Al (space group Fm3̄m), cleavage through a sheet of Te on Al sites in the (111) plane, 3.63 Te atoms/nm² (1 per 4 primitive surface cells), charge-neutral supercell, cleaved between atomic layers 2.30 Å apart by r2SCAN+rVV10 on r2SCAN geometries (remark: not checked against measurements; the guests' form in the crystal is probably only metastable) -> relaxed work of separation (both faces together) 0.731 J/m²
bare tungsten(110), Mo(CO)6 adsorbed on a full inhibitor layer of trimethylamine (bound by NMe3 → C3H8N* + ½ H2; 3.4 per nm²), 1.48 nm² supercell, gas pressure 10 Pa by transition-state theory on optB88-vdW//r2SCAN+rVV10 (remark: not checked against measurements; with estimated vibrations) -> log10 of the equilibrium fractional coverage by the intact molecule, ignoring reactions (250 °C) -7.8
gaseous HfF4(py), name: tetrafluoro(pyridine)hafnium by ωB97M-V//ωB97X-D3(BJ) (remark: not checked against measurements) -> vertical ionization energy 10.63 eV, adiabatic ionization energy (the cation is in loosely held pieces) 10.03 eV, vertical electron affinity 0.39 eV, adiabatic electron affinity 1.04 eV, anion vertical detachment energy 1.67 eV
amorphous In-Ga-Zn-O (In:Ga:Zn = 2:2:1), O atom (bonded to 1 In, 2 Ga and 1 Zn at 1.86 to 2.18 Å), defect-free, melt-quenched sample 1 by LAK on r2SCAN geometries (remark: such values missed their lab check; a learned potential made the glass) -> quadrupole coupling C_Q of ¹⁷O -3.23 MHz
the gas-phase dissociative electron attachment e⁻ + Ru(EtCp)(CO)2 → Ru(CO)2⁻ + EtCp by PBE0-D3(BJ)//ωB97X-D3(BJ) (remark: not checked against measurements) -> thermochemical threshold energy at 0 K 2.69 eV
reaction SiF₃(NH₂)(g) + e⁻ → SiF₂(NH₂)⁺(g) + F⁻(g) + e⁻ by ωB97M-V//ωB97X-D3(BJ) (remark: not checked against measurements) -> thermochemical threshold energy at 0 K 11.14 eV
(111)-oriented CoSi₂ with a bare surface ending in the atomic planes Si, Co, Si, N atom (bonded to 2 C and Zr, and to Si of the surface; one of 3 alike) of intact adsorbed Zr(NEtMe)4, coverage = 0.91/nm2 by r2SCAN+rVV10 -> shortest bond length N-C 1.48 Å, longest bond length N-C 1.50 Å, bond length N-Zr 2.34 Å, bond length N-Si (to the surface) 1.87 Å, height above the adsorbate-free surface's top heavy atom 2.0 Å
H₂O₂ on (2×1) Si₀.₅Ge₀.₅(100) with the dimer dangling bonds saturated by hydrogen, one H per dimer atom, intact molecule, surface coverage 0.82 nm^-2 by r2SCAN+rVV10 (remark: not checked against measurements; one random arrangement of the alloy; at best metastable, as a reacted form is lower in r2SCAN+rVV10) -> adsorption energy (negative if bound) -0.31 eV
In-Ga-O in the amorphous phase (In:Ga at. ratio 3:1), O atom (bonded to 4 In at 2.11 to 2.34 Å), defect-free, melt-quenched sample 3 by DFT (r2SCAN) (remark: such values missed their lab check; a learned potential made the glass) -> quadrupole coupling C_Q of ¹⁷O 1.51 MHz, field-gradient asymmetry η 0.42
diamond cubic Si (space group Fd-3m), Se on Si's site, net spin 1 μB at charge +1 and 0 μB at charge 0 by hybrid DFT (HSE06) -> transition level above valence band (+1/0) 0.90 eV, transition level below conduction band (+1/0) 0.24 eV [experiment: Si (Fd-3m): defect level below the conduction band 306.7 meV (for Se, donor, optical ionisation energy), defect level below the conduction band 306.63 meV (for Se, neutral substitutional donor, ground state 1s(A1), photothermal ionisation spectroscopy)]
180° domain wall of (100) orientation in HfO₂ in its polar orthorhombic Pca2_1 structure, no reversal of the tetragonal pattern, no shift of the polar layers, a strained +3% and b strained 0% in the plane normal to the polar axis by r2SCAN+rVV10 -> mean bond length of Hf (inside a domain) 2.160 Å, mean bond length of Hf (at the wall) 2.157 Å, mean bond length of Hf (at the moving wall's transition state) 2.171 Å
*PH₂ → *PH + *H on NiSi₂(111) (Si-terminated) by r2SCAN+rVV10//rev-vdW-DF2 (remark: the same calculation in rev-vdW-DF2 missed its lab check) -> activation barrier from the adsorbed reactant 0.88 eV
Y,Sc-codoped polar orthorhombic (Pca2_1) Hf₀.₅Zr₀.₅O₂ with Y on 6.25% and Sc on 6.25% of the cation sites and compensating vacancies on 3.12% of the O sites, stress-free, one Hf₁₄Zr₁₄Y₂Sc₂O₆₂ SQS, monodomain, 1 = long axis, 3 = polarization direction with fluorite as the nonpolar reference by r2SCAN+rVV10 (remark: the polar phase is strongly distorted) -> clamped-ion elastic constant C33 457 GPa
electron-impact ion-pair formation from gas-phase MoCl(CO)₂ producing MoCl(CO)⁻ and CO⁺ by ωB97M-V//ωB97X-D3(BJ) (remark: not checked against measurements; a ground state's spin is unsure) -> thermochemical threshold energy at 0 K 14.08 eV
sphalerite-type AlN with La occupying 16.7% of the cation sublattice, zero pressure, one Al₄₀La₈N₄₈ SQS by HSE06 on r2SCAN+rVV10 geometries (remark: not checked against measurements) -> energy relative to the wurtzite phase -55.1 meV per formula unit
dissociation of adsorbed CNH₂ into adsorbed CNH and H on Ru(101̄1) by rev-vdW-DF2 (remark: not checked against measurements) -> reaction energy (each species adsorbed separately) -0.20 eV